Calculated properties

Q: What does RPBE ΔSCF on r2SCAN+rVV10 geometries give for a surface Co atom (bonded to 9 Co, and to Si of the adsorbate; level with the adsorbate-free surface's top heavy atom; one of 3 alike) beside reacted SiH2I2 (split into SiH (on Co), H (on Co) and 2 × I (on Co)) on pristine cobalt (0001) substrate (coverage 1.19 per nm²) (remark: its lab check passed, but had no case like this; other products may be lower; about the mean of a spin-split line)?
A: The Co 2p3/2 binding energy shift relative to the substrate peak is -0.13 eV.

Task: estimate the PBEsol ΔSCF on r2SCAN+rVV10 geometries result for a surface Co atom (bonded to 7 Si, and to Hf of the adsorbate; 0.6 Å below the adsorbate-free surface's top heavy atom; one of 3 alike) beside reacted HfCl4 (split into Cl3Hf (on Co and Si) and Cl (on Co and Si)) on bare CoSi2(111), ending in a Si-Co-Si trilayer (coverage 0.91 per nm²) (remark: its lab check passed, but had no case like this; other products may be lower).
Answer: Co 2p3/2 binding energy shift relative to the substrate peak -0.11 eV